Calculated properties

Calculations on MnFeAs(10-10) in P-62m (thickness t = 16.1 Å) with r2SCAN+rVV10 (remark: doubtful: it includes the strain energy of another functional's geometry) yield a surface energy per unit area of 1.64 J/m2.
Calculations on Ti₄GaAlN₂(11-20) in P-6m2 (thickness t = 4.5 Å) with r2SCAN meta-GGA yield a near-Fermi-level density of states (DOS, window half-width ≈ 0.2 eV) of 0.482 states/eV per atom.
With GGA-PBEsol, we obtain for YZrGe(100) in I4/mmm (thickness t = 8.2 Å) an E_vac − EF of 3.41 eV.
Calculations on KNa₂Au₃P₂ in R-3m with HSE06 hybrid DFT yield a calculated widest band gap in the vicinity of the Fermi level of 0.808 eV and a calculated energy of the lowest unoccupied state relative to the highest occupied state of 0.808 eV.
With PET-OMat-S (machine-learned potential), we obtain for Ga substituting for Sb in Cu3SbSe4 in I-42m (1 in 4) a ΔE_sub of -1.16 eV.
Calculations on SrAl₂S₂Se₂ in Cccm with mBJ (remark: doubtful) yield an effective mass of electrons of 0.63 m_e.
With OFR2, we obtain for CaHfNi₂(110) in P4/mmm (thickness t = 6.8 Å) (remark: doubtful: it includes the strain energy of another functional's geometry) a surface energy per unit area of 1.25 J/m2.
With GGA-PBEsol, we obtain for RbTlO in C2/m a calculated band-gap energy of 1.17 eV.
With HSE12s, we obtain for IrGeSe(100) in P2₁ (thickness t = 11.2 Å) a calculated smallest direct gap of 0.439 eV.
Calculations on α-silver metavanadate(001) in C2/c (thickness t = 5.3 Å) with r2SCAN+D3(BJ) yield an electron affinity of 5.02 eV.
Calculations on the (001) surface of Ti3B3N in Cmcm (7.5 Å film) with GGA-PBEsol yield a surface energy per unit area of 3.59 J/m2.
With HSE06 hybrid DFT, we obtain for Pb substituting for Na (7-fold site) in Na2PdS2 in Cmc21 (1 in 12) a calculated widest band gap in the vicinity of the Fermi level of 1.681 eV and a calculated energy of the lowest unoccupied state relative to the highest occupied state of 0.000 eV.